Simulation summary

## Hf15Re9Ir8 (#216)
r2SCAN meta-GGA results
shear elastic modulus: 112 GPa
elastic modulus (E): 288 GPa

## Sr2VO4I (#57)
r2SCAN meta-GGA results
shear elastic modulus: 30 GPa
elastic modulus (E): 78 GPa

## AgAuSc2O4 (#59)
r2SCAN meta-GGA results
shear elastic modulus: 43 GPa
elastic modulus (E): 118 GPa

## K5Cr8S16 (R-3m)
r2SCAN meta-GGA results
shear elastic modulus: 16 GPa
elastic modulus (E): 40 GPa

## Sc6Al4N3 (#123)
r2SCAN meta-GGA results
shear elastic modulus: 85 GPa
elastic modulus (E): 204 GPa

## Rh2SnAs (#11)
r²SCAN+rVV10 results
shear elastic modulus: 73 GPa
elastic modulus (E): 192 GPa

## YMnZr5Mo11O48 (#8)
r²SCAN+rVV10 results
shear elastic modulus: 18 GPa
elastic modulus (E): 45 GPa

## Zr2GeSiSe2 (P-4m2)
GGA-PBEsol results
shear elastic modulus: 81 GPa
elastic modulus (E): 199 GPa

## Ca2As2O7 (calcium pyroarsenate) (#62)
r2SCAN meta-GGA results
shear elastic modulus: 36 GPa
elastic modulus (E): 92 GPa

## Eu2Mn5Al12 (#166)
r2SCAN meta-GGA results
shear elastic modulus: 61 GPa
elastic modulus (E): 147 GPa

## ErPt2 Laves phase
r2SCAN meta-GGA results
shear elastic modulus: 82 GPa
elastic modulus (E): 214 GPa

## SiTe2 (silicon ditelluride) (#122)
r2SCAN meta-GGA results
shear elastic modulus: 2 GPa
elastic modulus (E): 5 GPa